Within r2SCAN, Zr₃Co (Pnma) is found to have a formation energy of -0.12 eV/atom.

LiGa2Al3Te2Se6 (C2) was studied in r²SCAN+rVV10, where its formation energy equals -0.84 eV/atom.

Within HSE06, Cu12CdZn5Ge5PoSe24 (C2) is found to have a formation energy of -0.45 eV/atom.

BaMnO₂ (P3₁21) was studied in r²SCAN+U, where its formation energy equals -2.46 eV/atom.